Calculated properties

Calculations on the (11-20) facet of CrMo3C2N2 [P-3m1, no. 164] (7.1 Å film) with LDA (remark: doubtful: it includes the strain energy of another functional's geometry) yield a surface energy γ of 3.55 J/m².

With PBEsol, we obtain for the (110) surface of chalcopyrite CdGeAs2 [I-42d] (16.8 Å film) a surface energy γ of 0.58 J/m².

Calculations on the (110) facet of Nb2SiC [P4/mmm, no. 123] (9.7 Å film) with PBE yield an electron work function of 4.62 eV.

With PBE, we obtain for the (110) facet of W (11.2 Å film) (remark: doubtful: it includes the strain energy of another functional's geometry) a surface energy γ of 3.37 J/m². When W (bcc, Im-3m) is measured, the mean surface energy is 2.8 J/m².